DFT results

When an arsenic dopant on a germanium site in BaPd3Ge (Imma) (site fraction 1/6) is calculated with HSE06, the substitution energy E_sub is -0.46 eV.
When an antimony dopant on a tellurium site (4-fold site) in K6InTe4Cl (P6_3mc) (site fraction 1/8) is calculated with r²SCAN+D3(BJ)-ATM, the total magnetization of the cell is 1 μB and the highest spin magnetic moment among all atomic sites is 0.373 μB.
We ran HSE06 on a scandium dopant on a zirconium site in zirconium(IV) molybdate (ZrMo2O8) (C2/m) (site fraction 1/4) and found that its total magnetization of the cell is 1 μB and its highest spin magnetic moment among all atomic sites is 0.152 μB.
We ran r2SCAN on Ca substituting for Ba in BaYMnS4 (P21/m) (1 in 4) and found that its N(E) within ~0.4 eV of EF is 0.221 states/eV per atom, its spin polarization near EF is 99.29 %, its total magnetization of the cell is 16 μB and its highest spin magnetic moment among all atomic sites is 3.577 μB.